optB88-vdW predicts that monoclinic Ra2S2SeSr (C2/c) has a calculated band gap of 2.21 eV.
PET-OMAD-S (machine-learned potential) gives triclinic Cd2MgS2Se (P1) (remark: without LO-TO splitting) a maximum zone-center phonon frequency (no LO-TO splitting) of 281 cm^-1.